{"compound": "BaTl8", "space_group": "I4/mmm", "system": "(310) surface", "method": "r²SCAN+rVV10", "surface energy [J/m²]": 0.55}
{"compound": "(010)-oriented thorium monosilicide surface", "space_group": "Pnma", "method": "r2SCAN", "surface energy [J/m²]": 1.17}
{"compound": "(20-23)-oriented Sc4SbS3 surface", "space_group": "P63/mmc", "method": "r2SCAN", "surface energy [J/m²]": 0.94}
{"compound": "(112)-oriented Cu6Al5 surface", "space_group": "Cmm2", "method": "r2SCAN", "surface energy [J/m²]": 1.36}
{"compound": "Ga2SnS", "space_group": "I-42d", "system": "(100) surface", "method": "r2SCAN", "surface energy [J/m²]": 0.60}
{"compound": "(101)-oriented CuBe2GaS4 surface", "space_group": "I-4", "method": "r2SCAN", "surface energy [J/m²]": 0.92}
{"compound": "(110)-oriented filled skutterudite SrRu4Sb12 surface", "method": "r2SCAN", "surface energy [J/m²]": 0.98}
{"compound": "(20-21)-oriented Y8Sc18GaN27 surface", "space_group": "P3m1", "method": "r2SCAN", "surface energy [J/m²]": 1.44}
{"compound": "(001)-oriented Sn2Te3 surface", "space_group": "Pnma", "method": "r²SCAN+rVV10", "remark": "perhaps lowered by a distortion", "surface energy [J/m²]": 0.40}
{"compound": "(001)-oriented Ni3Bi2S2 surface", "space_group": "C2/m", "system": "no spin", "method": "r²SCAN+rVV10", "surface energy [J/m²]": 0.44}
{"compound": "(102)-oriented CdGa2SnN4 surface", "space_group": "I-42m", "method": "r2SCAN", "surface energy [J/m²]": 1.63}
{"compound": "(110)-oriented La2GaN surface", "space_group": "Cmcm", "method": "r2SCAN", "surface energy [J/m²]": 0.85}
{"compound": "Li4LaPd2", "space_group": "P42/mnm", "system": "(211) surface", "method": "r2SCAN", "surface energy [J/m²]": 0.73}
{"compound": "Na2Ba2Mg15", "space_group": "R-3m", "system": "(02-21) surface", "method": "r²SCAN+rVV10", "surface energy [J/m²]": 0.75}
{"compound": "Cu2HgSiTe3Se", "space_group": "Cm", "system": "(001) surface", "method": "r2SCAN", "surface energy [J/m²]": 0.30}
{"compound": "(110)-oriented L12 Pd3Sn surface", "method": "r2SCAN", "surface energy [J/m²]": 1.50}
{"compound": "(100)-oriented LaSb3Se6 surface", "space_group": "P21/m", "method": "r2SCAN", "surface energy [J/m²]": 0.14}
{"compound": "Sc2Co3Ge5", "space_group": "Cmc21", "system": "(021) surface, no spin", "method": "r2SCAN", "surface energy [J/m²]": 1.47}
{"compound": "(112)-oriented CaZn7Sn8As16 surface", "space_group": "I-4", "method": "r2SCAN", "surface energy [J/m²]": 0.67}
{"compound": "(110)-oriented schafarzikite-type NiSb2O4 surface", "method": "r²SCAN+U", "surface energy [J/m²]": 0.35}
{"compound": "(121)-oriented lutetium cobalt oxide perovskite surface", "system": "no spin", "method": "r2SCAN", "surface energy [J/m²]": 1.83}
{"compound": "BaSrSb3", "space_group": "Pnna", "system": "(100) surface", "method": "r²SCAN+rVV10", "surface energy [J/m²]": 0.52}
{"compound": "(023)-oriented Y4TlS2 surface", "space_group": "Cmcm", "method": "r²SCAN+rVV10", "surface energy [J/m²]": 1.15}
{"compound": "Rh2ZrGa", "space_group": "I4/mmm", "system": "(213) surface", "method": "r2SCAN", "surface energy [J/m²]": 2.01}
{"compound": "(311)-oriented Pd5B2 surface", "space_group": "C2/c", "method": "RPBE", "surface energy [J/m²]": 1.22}
{"compound": "(001)-oriented Na4HgSe3 surface", "space_group": "Cc", "method": "r²SCAN+rVV10", "remark": "may be polar", "surface energy [J/m²]": 0.37}
{"compound": "(100)-oriented thallium zinc phosphate surface", "space_group": "P21", "method": "r2SCAN", "surface energy [J/m²]": 0.41}
{"compound": "A15 Nb3Al", "space_group": "Pm-3n", "system": "(310) surface", "method": "r2SCAN", "surface energy [J/m²]": 2.24}
{"compound": "Fe2GeO4", "space_group": "Fd-3m", "system": "(100) surface", "method": "r2SCAN", "remark": "may be polar", "surface energy [J/m²]": 0.80}
{"compound": "(010)-oriented Ag2CdGeTeSe3 surface", "space_group": "Cm", "method": "r²SCAN+rVV10", "surface energy [J/m²]": 0.52}
{"compound": "(001)-oriented Bi4ZnO9 surface", "space_group": "P2/c", "method": "r2SCAN", "remark": "may be polar", "surface energy [J/m²]": 0.73}
{"compound": "(120)-oriented SrMgCu10 surface", "space_group": "Pmmm", "method": "r2SCAN", "surface energy [J/m²]": 1.28}